Computed values

Within r2SCAN on r2SCAN+rVV10 geometries, a freestanding (010)-oriented Hf0.5Zr0.5O2 thin film 6 cation layers thick, cut from the ferroelectric orthorhombic Pca2_1 phase (clean 1×2 slab, polar axis along c, alternating Hf/Zr layers) (remark: not checked against measurements; it may have no barrier to the lower form; only metastable) is found to have a magnitude of the difference between its faces' vacuum levels of 0.80 eV. a freestanding (010)-oriented ZrO2 thin film 6 cation layers thick, cut from the ferroelectric orthorhombic Pca2_1 phase (polar axis along c, 2 HF adsorbed on each surface per 27 Å² cell) was studied in HSE06 on r2SCAN+rVV10 geometries (remark: not checked against measurements; sensitive to the arrangement of H), where its magnitude of the difference between its faces' vacuum levels equals 0.00 eV.